| Compound | Case | Method | Remark | d(Rh_ads–Zn_surf), shortest [Å] | d(Cl_ads–Zn_surf), shortest [Å] | Adsorbate Rh–C bond length [Å] | Adsorbate C–O bond length [Å] | Adsorbate Rh–Cl bond length [Å] |
|---|---|---|---|---|---|---|---|---|
| RhCl(CO)<sub>2</sub> adsorbed on Rh(111) with an Zn precoverage of 15.9 nm⁻² | slab cell with a surface area of 1.01 nm² | rev-vdW-DF2 | it may split as it lands | 2.54 | 2.33 | 1.90 | 1.16 | 2.62 |